Simulation summary

crystal & case & method & remark & result \\
\hline
Mg/Zr co-substituted AlN in the layered hexagonal phase, kept flat, with cation-site fractions of 16.7% and 16.7%, respectively & clamped to the wurtzite phase's (0001) plane at 0% biaxial strain, one quasi-random Al32Mg8Zr8N48 cell & r2SCAN+rVV10 & not checked against measurements & a-axis lattice parameter 3.243 Å; c-axis length 4.542 Å \\
layered hexagonal (held flat) ZnO with Na on 8.33% of the cation sites and In on 8.33% of the cation sites & stress-free, one quasi-random Zn40Na4In4O48 cell & DFT-PBEsol & not checked against measurements & a-axis lattice parameter 3.473 Å; c-axis length 4.499 Å \\
rs-AlN with 8.33 cation% In and 8.33 cation% Gd & stress-free, one quasi-random Al40In4Gd4N48 cell & DFT-r2SCAN & not checked against measurements & a-axis lattice parameter 4.215 Å \\
Na/Al co-substituted ZnO in the layered hexagonal phase, kept flat, with cation-site fractions of 25% and 25%, respectively & stress-free, one quasi-random Zn24Na12Al12O48 cell & DFT-r2SCAN & not checked against measurements & a-axis lattice parameter 3.493 Å; c-axis length 4.295 Å \\
zinc blende GaN co-doped with 37.5% Zn and 12.5% Mo on the cation sites & stress-free, one quasi-random Ga24Zn18Mo6N48 cell & r2SCAN+rVV10 & not checked against measurements & a-axis lattice parameter 4.559 Å \\
zinc blende Al$_{0.75}$Sc$_{0.25}$N co-doped with 8.33% Zn and 8.33% Hf on the cation sites & stress-free, one quasi-random Al28Sc12Hf4Zn4N48 cell & DFT-PBEsol & not checked against measurements & a-axis lattice parameter 4.554 Å \\